r²SCAN predicts that an added Cd atom in Ti<sub>5</sub>Si<sub>3</sub> (P6<sub>3</sub>/mcm) (having taken the site of one Si, which it pushed off) has a magnetic moment of Cd of 0 μB, a relaxation volume of 21.2 Å³, a shortest Cd-Ti distance of 2.69 Å and a shortest Cd-Si distance of 2.97 Å.
r²SCAN gives Cd on Ti's site in Ti2N (P42/mnm) a magnetic moment of Cd of 0 μB, a relaxation volume of 6.0 Å³ and a shortest Cd-N distance of 2.23 Å.
r²SCAN gives cadmium interstitial migration in NbSi<sub>2</sub> (P6<sub>2</sub>22) a magnetic moment of Cd (at the transition state) of 0 μB, a relaxation volume (at the transition state) of 26.9 Å³, a shortest Cd-Si distance (at the transition state) of 2.35 Å and a shortest Cd-Nb distance (at the transition state) of 2.62 Å.